Calculated properties

According to r²SCAN, Sr$_{3}$Zn$_{4}$ (Immm) has a plasma frequency ω$_{p}$ of 4.00 eV, a root mean square (RMS) electron velocity on the Fermi surface of 4.34 ×10⁵ m/s, a ρ$_{0λ}$ product of 15.7 ×10⁻¹⁶ Ω m², an ω$_{p}$,min of 3.39 eV, a largest intraband plasma frequency of 4.52 eV and a resistivity × MFP along the best axis of 13.2 ×10⁻¹⁶ Ω m².
At the r²SCAN level, VNi$_{15}$Ge$_{4}$ (P4/mmm) shows a plasma frequency ω$_{p}$ of 1.83 eV, a root mean square (RMS) electron velocity on the Fermi surface of 2.54 ×10⁵ m/s, a ρ$_{0λ}$ product of 39.6 ×10⁻¹⁶ Ω m², an ω$_{p}$,min of 1.34 eV, a largest intraband plasma frequency of 2.02 eV and a resistivity × MFP along the best axis of 31.4 ×10⁻¹⁶ Ω m².
According to r²SCAN, Ti6Zn5Ga (Cmmm) has a plasma frequency ω$_{p}$ of 2.31 eV, a root mean square (RMS) electron velocity on the Fermi surface of 2.21 ×10⁵ m/s, a ρ$_{0λ}$ product of 21.5 ×10⁻¹⁶ Ω m², an ω$_{p}$,min of 2.25 eV, a largest intraband plasma frequency of 2.36 eV and a resistivity × MFP along the best axis of 20.8 ×10⁻¹⁶ Ω m².
At the r²SCAN level, BaPd5Si2 (Immm) shows a plasma frequency ω$_{p}$ of 4.03 eV, a root mean square (RMS) electron velocity on the Fermi surface of 5.17 ×10⁵ m/s, a ρ$_{0λ}$ product of 16.6 ×10⁻¹⁶ Ω m², an ω$_{p}$,min of 3.34 eV, a largest intraband plasma frequency of 5.02 eV and a resistivity × MFP along the best axis of 12.0 ×10⁻¹⁶ Ω m².
According to r²SCAN, Mn$_{2}$CrAl (P4/mmm) has a plasma frequency ω$_{p}$ of 4.33 eV, a root mean square (RMS) electron velocity on the Fermi surface of 3.76 ×10⁵ m/s, a ρ$_{0λ}$ product of 11.4 ×10⁻¹⁶ Ω m², an ω$_{p}$,min of 3.62 eV, a largest intraband plasma frequency of 4.64 eV and a resistivity × MFP along the best axis of 10.2 ×10⁻¹⁶ Ω m².
According to r²SCAN, Co$_{7}$Ni$_{2}$Ir (C2/m) has a plasma frequency ω$_{p}$ of 5.46 eV, a root mean square (RMS) electron velocity on the Fermi surface of 3.63 ×10⁵ m/s, a ρ$_{0λ}$ product of 7.87 ×10⁻¹⁶ Ω m², an ω$_{p}$,min of 5.07 eV, a largest intraband plasma frequency of 6.15 eV and a resistivity × MFP along the best axis of 5.70 ×10⁻¹⁶ Ω m².
According to r²SCAN, Sc$_{2}$PdAl (Fm$\bar{3}$m) has a plasma frequency ω$_{p}$ of 5.02 eV, a root mean square (RMS) electron velocity on the Fermi surface of 5.54 ×10⁵ m/s and a ρ$_{0λ}$ product of 11.3 ×10⁻¹⁶ Ω m².
According to r²SCAN, Ag$_{8}$Au$_{2}$Zn (C2/m) has a plasma frequency ω$_{p}$ of 7.59 eV, a root mean square (RMS) electron velocity on the Fermi surface of 12.1 ×10⁵ m/s, a ρ$_{0λ}$ product of 10.8 ×10⁻¹⁶ Ω m², an ω$_{p}$,min of 7.39 eV, a largest intraband plasma frequency of 7.74 eV and a resistivity × MFP along the best axis of 10.5 ×10⁻¹⁶ Ω m².
According to r²SCAN, Tb2MnGa6 (Fm-3m) has a plasma frequency ω$_{p}$ of 4.41 eV, a root mean square (RMS) electron velocity on the Fermi surface of 7.51 ×10⁵ m/s, a ρ$_{0λ}$ product of 20.2 ×10⁻¹⁶ Ω m² and a spin polarization of the current of -18 %.
At the r²SCAN level, Ag$_{7}$RhF$_{12}$ (R$\bar{3}$) shows a plasma frequency ω$_{p}$ of 0.69 eV, a root mean square (RMS) electron velocity on the Fermi surface of 0.83 ×10⁵ m/s, a ρ$_{0λ}$ product of 104 ×10⁻¹⁶ Ω m², an ω$_{p}$,min of 0.62 eV, a largest intraband plasma frequency of 0.80 eV and a resistivity × MFP along the best axis of 74.5 ×10⁻¹⁶ Ω m².
At the r²SCAN level, CuPtAsSe$_{2}$ (Cmc2$_{1}$) shows a plasma frequency ω$_{p}$ of 1.29 eV, a root mean square (RMS) electron velocity on the Fermi surface of 3.72 ×10⁵ m/s, a ρ$_{0λ}$ product of 117 ×10⁻¹⁶ Ω m², an ω$_{p}$,min of 1.02 eV, a largest intraband plasma frequency of 1.53 eV and a resistivity × MFP along the best axis of 89.1 ×10⁻¹⁶ Ω m².
At the r²SCAN level, V$_{2}$IrPd (P4/mmm) shows a plasma frequency ω$_{p}$ of 4.52 eV, a root mean square (RMS) electron velocity on the Fermi surface of 3.86 ×10⁵ m/s, a ρ$_{0λ}$ product of 11.0 ×10⁻¹⁶ Ω m², an ω$_{p}$,min of 3.95 eV, a largest intraband plasma frequency of 4.78 eV and a resistivity × MFP along the best axis of 9.78 ×10⁻¹⁶ Ω m².